First-principles data

AlN, Ni$_{\mathrm{i}}$ defect, charge +1, 1 unpaired electron, no free-carrier scattering, averaged over directions by HSE06 (partly with r²SCAN force constants) + T-matrix and Boltzmann transport (remark: the same calculation in r2SCAN missed its lab check on dopants that give free carriers; the defect's scattering is probably a little low; leaves out scattering by the defect's spin or reorientation) → threshold defect concentration (10% decrease in lattice thermal conductivity κ$_{lat}$, 300 K) 2.3e+18 per cm³, threshold defect concentration (50% decrease in lattice thermal conductivity κ$_{lat}$, 300 K) 4e+19 per cm³
interstitial Zr inside the layer in free-standing monolayer ZrNCl (β) by r²SCAN+rVV10 (remark: such values missed their lab check) → charge-state transition level (2+/+) referenced to the VBM 1.27 eV, charge-state transition level (2+/+) under the CBM 0.92 eV, (+2/+1) charge transition level relative to the vacuum level -5.68 eV
gaseous AlCpH, name: (cyclopentadienyl)hydridoaluminium by binary-encounter-Bethe (BEB) theory on G0W0 levels//ωB97X-D3(BJ) (remark: not checked against measurements) → electron energy at which the ionization cross section peaks 64 eV
ferroelectric orthorhombic ZrO$_{2}$ (space group Pca21) with 1.56% of the anion sites occupied by N and 1.56% by H, stress-free, Zr32O62NH cell, single domain, axis 1 the long one and 3 along the polarization as counted from fluorite by LDA (remark: not checked against measurements) → stiffness matrix element C11 404 GPa, stiffness matrix element C22 392 GPa, stiffness matrix element C33 379 GPa, stiffness matrix element C23 135 GPa, stiffness matrix element C13 130 GPa, stiffness matrix element C12 166 GPa
wurtzite-type ZnO substituted with lithium on 4.17% of the cation sites and compensating oxygen vacancies on 2.08% of the oxygen sites, stress-free, one quasi-random Zn46Li2O47 cell by HSE (remark: the same calculation in r2SCAN+rVV10 missed its lab check) → ε$_{∞}$,⊥ 3.66, extraordinary component of the high-frequency dielectric tensor, E ∥ c 3.70
beta-Ga$_{2}$O$_{3}$ (C2/m, #12), C$_{\mathrm{O}}$-Li$_{\mathrm{i}}$, charge +1, on the O site with 3 Ga at 1.84 to 1.94 Å, atom: Ga with 3 O at 1.82 to 1.93 Å, 1 C at 1.93 Å and 1 Li at 2.47 Å, 1.9 Å from the defect by HSE06 ΔSCF on r²SCAN geometries (remark: such values missed their lab check, which had only other elements) → Ga 2p XPS chemical shift vs. the equivalent site in the defect-free crystal -0.04 eV, Ga 2p BE shift referenced to the mean over Ga sites in the pristine host 0.00 eV
amorphous indium-gallium oxide (1:2 In:Ga), O atom (bonded to 1 In and 2 Ga; 3.02 Å from the defect) at an O vacancy holding one H (charge -1; as H on metal; the missing O was bonded to 3 Ga; nearest metals Ga at 2.0 Å, Ga at 2.0 Å, Ga at 2.6 Å, In at 3.2 Å and Ga at 3.3 Å) by LAK on r²SCAN geometries (remark: such values missed their lab check; a learned potential made the glass; metals trap two of the electrons, and in HSE06 such forms are almost never as stable as charge +1) → nuclear quadrupole coupling constant C_Q of ¹⁷O 5.24 MHz
A-La$_{2}$O$_{3}$, Si$_{\mathrm{La}}$-Y$_{\mathrm{La}}$, charge 0, spin 1/2, about Cs symmetry, nucleus: La with 7 O at 2.37 to 2.83 Å, 5.2 Å from the atom with the most spin by r²SCAN on HSE06 geometries (remark: this charge is never the stable one; the isotropic part lacks core polarization) → A$_{iso}$(¹³⁹La) -7.47 MHz, anisotropic ¹³⁹La hyperfine coupling constant b (A∥ = a + 2b) 3.38 MHz
amorphous 3:1:1 indium-gallium-zinc oxide, O atom (bonded to 2 In, 1 Ga and 1 Zn; 3.65 Å from the defect) at an O vacancy holding two H (charge +2; as one H on metal and a hydroxyl; the missing O was bonded to 3 In and 1 Zn; nearest metals In at 2.1 Å, In at 2.2 Å, Zn at 2.7 Å, In at 2.7 Å and Zn at 2.9 Å) by HSE06 on r²SCAN geometries (remark: such values missed their lab check; a learned potential made the glass) → nuclear quadrupole coupling constant C_Q of ¹⁷O 4.36 MHz
baddeleyite-type HfO$_{2}$, Ti$_{\mathrm{Hf}}$-H$_{\mathrm{i}}$, net spin 0 μB at charge -1 and 1 μB at charge -2, in a metastable form at charge -2 by DD-r²SCAN (remark: one charge is never the lowest (negative U); the pair isn't bound at some charges; the host also self-traps holes; such values missed their lab check) → luminescence band width at 0 K for capture of a hole by the defect with charge -2 0.52 eV
Pt (Fm$\bar{3}$m, #225), S at a vacancy trap site by r²SCAN (remark: not checked against measurements; run without spin, though r2SCAN would give the crystal moments; the small cell strains the interstitial, raising its energy) → log10 of the vacancy concentration per host atom required to trap 50% of the S at 100 °C -27.2, log10 of the vacancy concentration per host atom required to trap 50% of the S at 400 °C -15.6, log10 of the vacancy concentration per host atom required to trap 50% of the S at 800 °C -10.2
β-Si3N4(0001) with 6.0 NH2 and 6.0 NH per nm², then modified (added HF: 0.7 per nm²), recoil ejection of SiF(NH2) from the surface, kick along the outward normal to the group SiF(NH2) as a whole, which has 2 Si-N bonds to the surface and whose Si lies 1.57 Å below the highest atom, 1.50 nm² cell at 0 K by r²SCAN → ⟨d(Si-N)⟩ to the surface before the kick 1.70 angstrom, length of the group's internal Si-N bond before the kick 1.70 angstrom, length of the group's internal Si-F bond before the kick 1.62 angstrom, mean N–H bond distance within the group prior to the kick 1.02 angstrom, group Bader charge q$_{Bader}$ before recoil 1.50 e, q(Si) of the kicked atom (Bader partitioning, before recoil) 3.12 e